First-principles data

Within HSE06, B on Ga's site next to a vacancy of Ga in wurtzite GaN [P63mc] (charge -2, spin 1/2, about C1 symmetry, nucleus: Ga with 4 N at 1.93 to 2.00 Å, 2.0 Å from the atom with the most spin) (remark: the isotropic part lacks core polarization) is found to have an isotropic hyperfine parameter a(⁶⁹Ga) of -95.4 MHz and an anisotropic part (A∥ − a_iso)/2 of the ⁶⁹Ga hyperfine interaction of -2.99 MHz.
Within PBEsol on HSE06 geometries, N in an interstitial position (N_i) in β-Ga2O3 [C2/m, monoclinic] (charge 0, spin 1/2, about C1 symmetry, nucleus: Ga with 3 O at 1.82 to 1.84 Å and 1 N at 1.89 Å, 1.89 Å from the atom with the most spin) (remark: the isotropic part lacks core polarization) is found to have an isotropic hyperfine parameter a(⁶⁹Ga) of -58.8 MHz and an anisotropic part (A∥ − a_iso)/2 of the ⁶⁹Ga hyperfine interaction of 5.75 MHz.
Within r2SCAN on HSE06 geometries, Ga-site Au (AuGa) in GaInO4Zn [P2/m, monoclinic] (Ga and Zn ordered in rows, charge +1, spin 1/2, about Cs symmetry, nucleus: Ga with 5 O at 1.89 to 2.10 Å, 2.1 Å from the atom with the most spin) (remark: the isotropic part lacks core polarization; in a test radical the isotropic part was over 25% off the all-electron value) is found to have an isotropic hyperfine parameter a(⁶⁹Ga) of -42.3 MHz and an anisotropic part (A∥ − a_iso)/2 of the ⁶⁹Ga hyperfine interaction of -0.57 MHz.
Si-site Ga (GaSi) in quartz (O2Si) [P3_221, trigonal] (charge +1, spin 1, about C1 symmetry, nucleus: Ga with 4 O at 1.74 to 1.93 Å, part of the defect, 1.89 Å from the atom with the most spin) was studied in DD-PBE0 on HSE06 geometries (remark: HSE06, which gave the structure, may spread the hole too far; the isotropic part lacks core polarization), where its isotropic hyperfine parameter a(⁶⁹Ga) equals -72.3 MHz and its anisotropic part (A∥ − a_iso)/2 of the ⁶⁹Ga hyperfine interaction equals 1.04 MHz.